Calculated properties

1. Mo2WGe3Si3 in Cm: r²SCAN+D3(BJ)-ATM DOS within ~0.4 eV of EF 0.136 states/eV per atom
2. Mg8In3 intermetallic in C2/m: PBEsol DOS within ~0.4 eV of EF 0.409 states/eV per atom
3. hexagonal close-packed aluminum, substitutional germanium impurity, doped with 1.39% germanium: optB88-vdW (remark: doubtful) DOS within ~0.4 eV of EF 0.474 states/eV per atom
4. AuAl in Pnma: LDA (VWN) DOS within ~0.4 eV of EF 0.240 states/eV per atom
5. Ru9Ir5 intermetallic in P3m1, copper atom occupying an iridium lattice site (site 2 of 5), doped with 6.67% copper: vdW-DF-C09 DOS within ~0.4 eV of EF 0.911 states/eV per atom
6. calcium tantalum platinum silicide (Ca2TaPt3Si4) in C222: PBEsol DOS within ~0.4 eV of EF 0.407 states/eV per atom
7. VGa2 in Fddd: mBEEF DOS within ~0.4 eV of EF 0.675 states/eV per atom
8. L10 FeNi, tin atom occupying a nickel lattice site, doped with 25% tin: LDA (remark: doubtful: the run may have ended in a false, metastable or unconverged electronic or spin state) DOS within ~0.4 eV of EF 2.202 states/eV per atom, total spin magnetic moment of the cell 0.000 μ_B, max. atomic spin moment ms 0.000 μ_B
9. IrPt3 intermetallic in Pm-3m, neutral iridium on the platinum site, 32-atom supercell: HSE06 DOS within ~0.4 eV of EF 1.013 states/eV per atom
10. MoFe4Pt intermetallic in F-43m: rMS-RPBEl (remark: doubtful) DOS within ~0.4 eV of EF 0.751 states/eV per atom, near-EF spin polarization -13.68 %, max. atomic spin moment ms 2.056 μ_B
11. Co3InN in Pm-3m, Bi substituting for In, 1 in 7: r2SCAN DOS within ~0.4 eV of EF 0.474 states/eV per atom, near-EF spin polarization -54.65 %, total spin magnetic moment of the cell 23.32 μ_B, max. atomic spin moment ms 1.135 μ_B
12. Ta2Ru3Co3 in P4mm: HSE06 DOS within ~0.4 eV of EF 0.613 states/eV per atom